With HSE06 hybrid DFT, we obtain for SrCaB$_4$C$_4$ (I422, no. 97) a CBM effective mass of 0.73 m0.
Calculations on Ba2HfZrSn4O14 (C2) with DFT (PBEsol) yield a CBM effective mass of 0.40 m0.
Calculations on LiBaAlF6 (P312) with vdW-DF-C09 yield a CBM effective mass of 0.57 m0.
With DFT (PBEsol), we obtain for Ba$_3$AsPS$_8$ (P3m1, no. 156) a CBM effective mass of 0.36 m0.